Simulation summary

At the r2SCAN+rVV10 level, an electron trapped by its own lattice distortion in AgIn2AsS2 (space group I-4m2) (remark: no self-trapped carrier was found) shows a polaron binding energy of 0.00 eV.
According to r2SCAN, a self-localized hole in beta-La2WO6 has a polaron binding energy of 1.03 eV, a level position above the VBM of 2.29 eV, a distortion energy E_dist of 1.26 eV and a migration barrier of 0.50 eV.
According to r2SCAN+rVV10, a self-localized hole in CdZn2Te3 (space group Cc) (remark: no self-trapped carrier was found) has a polaron binding energy of 0.00 eV.
At the r2SCAN level, a self-localized hole in BaSr2F6 (space group I4/mmm) shows a polaron binding energy of 1.76 eV, a level position above the VBM of 4.50 eV and a distortion energy E_dist of 2.74 eV.
At the r2SCAN level, an electron trapped by its own lattice distortion in Zn8Se7S (space group F-43m) (remark: no self-trapped carrier was found) shows a polaron binding energy of 0.00 eV.
According to r2SCAN, an electron trapped by its own lattice distortion in Th3P4-type Hf3N4 (remark: no self-trapped carrier was found) has a polaron binding energy of 0.00 eV.
According to r2SCAN, a self-localized hole in RuAsP (space group Pmn2_1) (remark: no self-trapped carrier was found) has a polaron binding energy of 0.00 eV.
According to r2SCAN, a self-localized hole in PdSe (space group P4_2/mbc) (remark: no self-trapped carrier was found) has a polaron binding energy of 0.00 eV.
At the r2SCAN+rVV10 level, a self-localized hole in Ag2HgSnTe3S (space group Cm) (remark: no self-trapped carrier was found) shows a polaron binding energy of 0.00 eV.
According to r2SCAN, a self-trapped electron in Sr6Al7O16F (space group I-42d) (remark: no self-trapped carrier was found) has a polaron binding energy of 0.00 eV.
At the r2SCAN level, an electron trapped by its own lattice distortion in CaAg2O4 (space group I4_1/a) (remark: no self-trapped carrier was found) shows a polaron binding energy of 0.00 eV.
According to r2SCAN, a self-localized hole in andalusite (Al2SiO5) has a polaron binding energy of 1.17 eV, a level position above the VBM of 2.72 eV and a distortion energy E_dist of 1.55 eV.